Computed values

Within DFT (PBE), Al2Ga2P3As (Cm) is found to have a lattice constant a of 13.05 Å, a lattice constant b of 3.933 Å and a lattice constant c of 6.815 Å. Within DFT (PBEsol), Al(Zn) in ZnMgO2 (R-3m) (1 in 7) is found to have a lattice constant a of 3.019 Å, a lattice constant c of 14.65 Å, a mean distance from the doped site to its 6 nearest neighbours of 1.989 Å and a change in volume per atom of 1.026 %. Within DFT (PBEsol), WMo4C5 (Amm2) is found to have a lattice constant a of 2.810 Å, a lattice constant b of 14.47 Å and a lattice constant c of 5.009 Å. Within r2SCAN meta-GGA, Sn(Ge) in VTi3Si2Ge2 (Pmmm) (1 in 8) is found to have a lattice constant a of 3.596 Å, a lattice constant b of 4.455 Å, a lattice constant c of 7.514 Å, a mean distance from the doped site to its 12 nearest neighbours of 2.844 Å and a change in volume per atom of 1.560 %.